ordered SnTe0.25Se0.75 (Pm); r2SCAN+rVV10; formation energy -0.39 eV per atom
La2HfIn9 (P4/mmm); r²SCAN; formation energy -0.44 eV per atom
La4IrS3 (I4/mmm); r2SCAN+rVV10; formation energy -1.99 eV per atom
CsTl2FeCl5 (I4/mcm); r2SCAN+U+rVV10; formation energy -1.45 eV per atom
LiPaMoO4 (C2/m); r2SCAN+U; formation energy -2.72 eV per atom
Tl2PO3 (Pbca); r²SCAN; formation energy -1.64 eV per atom
C9H27Ge4 (R-3); r2SCAN+rVV10; formation energy -0.14 eV per atom
TlFeCl3 (C2/m); r2SCAN+U+rVV10; formation energy -1.15 eV per atom
Na2SnGeBr6 (R3); r2SCAN+rVV10; formation energy -1.11 eV per atom
Hf3Pt4Sb4 (I-42m); r²SCAN; formation energy -0.96 eV per atom
YCo4Al8 (I4/mmm); r²SCAN; formation energy -0.47 eV per atom
CsAgMnBr4 (P21/m); r2SCAN+U+rVV10; formation energy -1.23 eV per atom